DFT results

r2SCAN+U predicts that Na2V(CO3)(PO4) (#4) has an O 2p orbital occupancy per atom of 5.0 and an occupied O 2p band center relative to the valence band maximum of -4.42 eV. DFT (r2SCAN) predicts that Ba4CaAg intermetallic (#15) has a nearest-neighbour bond length d(Ba–Ag) of 3.37 Å and a nearest-neighbour bond length d(Ba–Ca) of 4.05 Å. r2SCAN+rVV10 gives americium sulfide (AmS3) (#11) an E_f of -1.22 eV per atom. DFT (r2SCAN) predicts that CaPd2Ga2 intermetallic (#129) has a compression modulus of 94 GPa. DFT (r2SCAN) predicts that LaMgAgGa intermetallic (#216) has a compression modulus of 61 GPa. DFT (r2SCAN) gives barium hafnium tungsten nitride (BaHfWN4) (#11) an elastic stiffness constant C11 of 204 GPa, an elastic stiffness constant C12 of 32.0 GPa, an elastic stiffness constant C13 of 50.4 GPa, an elastic stiffness constant C22 of 125 GPa, an elastic stiffness constant C23 of 38.2 GPa and an elastic stiffness constant C33 of 171 GPa. DFT (r2SCAN) gives PbCeF6 (P2/c) a calculated direct band gap with SOC of 1.74 eV. DFT (r2SCAN) gives magnesium phosphide (#164) an E_f of -0.79 eV per atom. In the lab, Mg3P2 (Ia-3) shows a formation enthalpy of -464.42 kJ/mol (298 K). DFT (r2SCAN) predicts that calcium rhodium antimonide (CaRh4Sb12) (#204) has an electric field gradient (EFG) V_zz at calcium nuclei of 0.00 ×10²¹ V/m², an electric field gradient (EFG) V_zz at rhodium nuclei of -0.96 ×10²¹ V/m², a quadrupole asymmetry parameter for rhodium of 0.00, an electric field gradient (EFG) V_zz at antimony nuclei of -13.8 ×10²¹ V/m², a quadrupole asymmetry parameter for antimony of 0.41 and a Sb NQCC (absolute value) of 182 MHz. DFT (r2SCAN) gives La3Fe intermetallic (#63) an electric field gradient (EFG) V_zz at iron nuclei of -1.17 ×10²¹ V/m² and a quadrupole asymmetry parameter for iron of 0.37. r2SCAN+U gives Cs2V4O9 (P42/m) a VB1–VB2 splitting in the spin channel of the VBM of 0.00 eV. DFT (r2SCAN) predicts that Hf2Ni2Cu2InAl (#115) has an In 5s orbital occupancy per atom of 1.1, an indium 5s band centre (filled states only, Fermi level at zero) of -6.87 eV, an In 5p orbital occupancy per atom of 2.7, an indium 5p band centre (filled states only, Fermi level at zero) of -3.32 eV, an Al 3p orbital occupancy per atom of 2.7 and an aluminum 3p band centre (filled states only, Fermi level at zero) of -3.29 eV. r2SCAN+rVV10 predicts that Zr3TeI7 (P3m1) has an avg. Bader vol. (Zr) of 16.0 Å^3, an avg. Bader vol. (Te) of 40.7 Å^3 and an avg. Bader vol. (I) of 43.4 Å^3. r2SCAN+U+rVV10 predicts that Li4MnBr6F (#216) has a bare conduction-electron plasma energy E_p of 0.93 eV, a lowest plasmon energy of 1.36 eV, an optical transparency window width ΔE above the plasmon of 2.94 eV, a fraction of incident sunlight absorbed by an opaque specimen of 88 %, a visible light transmittance of a 10 nm film of 95 % and a mean imaginary part of the interband dielectric function from 800 to 2500 nm of 2.8. DFT (r2SCAN) gives Mn4Rh4Pt5 intermetallic (#87) a density of states at the Fermi energy including spin-orbit interaction of 0.86 per eV per atom and a cohesive energy per atom with spin-orbit coupling (SOC) of 5.00 eV per atom. r2SCAN+rVV10 predicts that Ca2RhGa intermetallic (#160) has a lightness in the CIE L*a*b* color space of 76, a CIELAB red-green coordinate a* of 5, a b* (CIELAB color) of -4 and a chroma C* of 7. r2SCAN+rVV10 shifted to the HSE06 gap predicts that strontium calcium bromide (SrCa2Br6) (#12) has a direct absorption edge (α = 1 μm⁻¹) of 5.93 eV, a calculated optical absorption onset relative to E_g of 0.28 eV, a direct absorption edge (α = 10 μm⁻¹) of 6.27 eV, a direct absorption coefficient at 589 nm of 0.00 per μm and an ideal solar cell efficiency η (thickness L = 0.5 μm, direct absorption) of 0.0 %. r2SCAN+rVV10 shifted to the HSE06 gap predicts that C7H3KN2O6 (#15) has a long-wavelength refractive index of 1.77, an electronic contribution to the dielectric constant of 3.12, a n(589 nm) of 1.82, a long-wavelength birefringence of 0.461, a double refraction for 589 nm light of 0.520 and an Abbe number (ν_d) of 19. r2SCAN+U predicts that potassium barium uranium bromide (KBaUBr6) (#163) has a U-site μ_spin magnitude (incl. SOC) of 2.68 Bohr magnetons and a total spin magnetization with SOC of 2.90 μB per formula unit. DFT (r2SCAN) predicts that Zr4MnRu3 intermetallic (#123) has a ρ_calc of 8.53 g/cc. DFT (r2SCAN) predicts that Pt4CuAu (P4/mmm) (remark: metallic, and in good metals electrons carry most of the heat) has an electronic part of the thermal conductivity at 300 K derived from the electrical resistivity via the W–F law of 55 W m⁻¹ K⁻¹, a B/G ratio of 4.64, a speed of longitudinal sound waves of 3.92 km s⁻¹, a transverse sound velocity of 1.60 km s⁻¹, a mean sound velocity v_m of 1.81 km s⁻¹, a Debye temperature of 219 K and a κ_L,min of 0.65 W m⁻¹ K⁻¹. DFT (r2SCAN) gives europium zinc germanide (EuZn2Ge2) (#139) a V/N of 19.5 Å3/atom. DFT (r2SCAN) predicts that Ba2NiRhGa6 intermetallic (#166) (remark: metallic, and in good metals electrons carry most of the heat) has a B/G ratio of 1.97, a speed of longitudinal sound waves of 4.34 km s⁻¹, a transverse sound velocity of 2.39 km s⁻¹, a mean sound velocity v_m of 2.66 km s⁻¹, a Debye temperature of 285 K and a κ_L,min of 0.66 W m⁻¹ K⁻¹. DFT (r2SCAN) gives TiPdPtGa (F-43m) a real part of the relative permittivity at 633 nm of 4.9 and an imaginary relative permittivity (2nk) at 633 nm of 17. r2SCAN+rVV10 gives Mg2TeS (#160) an electron effective mass in the ab plane of 0.29 mₑ and an effective electron mass in the c direction of 0.24 mₑ. r2SCAN+rVV10 gives Tl12PoS5 (#12) a density of states at the Fermi energy including spin-orbit interaction of 0.06 per eV per atom. r2SCAN+rVV10 predicts that calcium yttrium silver telluride (Ca2YAgTe4) (#10) has a shear modulus of 24.0 GPa, a Young's modulus of 61.8 GPa, a transverse contraction ratio of 0.29, a ρ_calc of 5.39 g/cc, a hydrostatic bulk modulus of 48.2 GPa and a universal elastic anisotropy index of 0.47. DFT (r2SCAN) gives C16H16N2O4Se (#15) a r2SCAN band gap before spin-orbit correction of 1.90 eV. r2SCAN+U predicts that NiP2O7 (#2) has an E_f of -1.77 eV per atom. r2SCAN+rVV10 predicts that Ba2GaAsO (#11) has a Ba 5p orbital occupancy per atom of 5.9, an occupied Ba 5p band center relative to the valence band maximum of -13.54 eV, a Ga 4s orbital occupancy per atom of 1.4, an occupied Ga 4s band center relative to the valence band maximum of -5.16 eV, a Ga 4p orbital occupancy per atom of 1.7 and an occupied Ga 4p band center relative to the valence band maximum of -2.56 eV. DFT (r2SCAN) predicts that Zr2CoNiSb2 (I-42d) has a nearest-neighbour bond length d(Zr–Co) of 2.62 Å and a nearest-neighbour bond length d(Ni–Sb) of 2.64 Å. DFT (r2SCAN) gives scandium titanium arsenide (ScTiAs) (#139) an average Bader charge of Sc of 1.45 e, an average Bader charge of Ti of 0.63 e and an average Bader charge of As of -2.08 e.